RPBE predicts that a perfect crystal of fcc Ag (pulled normal to (111) at 0 K with the lateral lattice held and no shear, in its smallest cell, which allows no slip, tension positive) has a σ_nn(ε = 0%) of -0.1 GPa, a σ_nn(ε = 3%) of 3.0 GPa, a σ_nn(ε = 6%) of 5.4 GPa, a σ_nn(ε = 9%) of 7.1 GPa, a σ_nn(ε = 12%) of 8.3 GPa and a σ_nn(ε = 15%) of 9.0 GPa.
DFT (r2SCAN) gives substitutional Ag at the Σ5(210)[001] symmetric tilt grain boundary in fcc Cu (one Ag atom per 0.14 nm² of boundary, pulled along its normal at 0 K with the lateral lattice held, 30-site bicrystal 3.6 Å across at its narrowest with boundaries 12 Å apart, strain counted from the clean bicrystal's length, tension positive) a σ_nn(ε = 18%) of 15.7 GPa.
DFT (r2SCAN) predicts that a perfect crystal of CsCl-type IrAl (pulled normal to (112) at 0 K with the lateral lattice held and no shear, in its smallest cell, which allows no slip, tension positive) has a σ_nn(ε = 30%) of 35.0 GPa, a σ_nn(ε = 33%) of 34.6 GPa and a σ_nn(ε = 36%) of 34.2 GPa.
RPBE gives Sn substituting for Au at the Σ9 (221)[1-10] symmetric tilt grain boundary in fcc Au (one Sn atom per 0.51 nm² of boundary, pulled along its normal at 0 K with the lateral lattice held, 76-site bicrystal 5.8 Å across at its narrowest with boundaries 13 Å apart, strain counted from the clean bicrystal's length, tension positive) a σ_nn(ε = 0%) of -1.0 GPa, a σ_nn(ε = 3%) of 2.3 GPa, a σ_nn(ε = 6%) of 4.6 GPa, a σ_nn(ε = 9%) of 5.7 GPa, a σ_nn(ε = 10.5%) of 5.7 GPa and a σ_nn(ε = 12%) of 4.6 GPa.
RPBE gives interstitial C at the Σ7 (321)[-111] symmetric tilt grain boundary in bcc W (one C atom per 0.38 nm² of boundary, pulled along its normal at 0 K with the lateral lattice held, 60-site bicrystal 5.5 Å across at its narrowest with boundaries 13 Å apart, strain counted from the clean bicrystal's length, tension positive) (remark: not fully relaxed; a rearranged structure's, as it has already given way in part) a σ_nn(ε = 17.25%) of 18.1 GPa and a σ_nn(ε = 21%) of 17.9 GPa.
RPBE gives a perfect crystal of hcp Ru (pulled normal to (11-21) at 0 K with the lateral lattice held and no shear, in its smallest cell, which allows no slip, tension positive) a σ_nn(ε = 18%) of 41.6 GPa, a σ_nn(ε = 21%) of 41.6 GPa, a σ_nn(ε = 21.75%) of 41.5 GPa, a σ_nn(ε = 22.5%) of 41.2 GPa, a σ_nn(ε = 24%) of 40.6 GPa and a σ_nn(ε = 27%) of 38.9 GPa.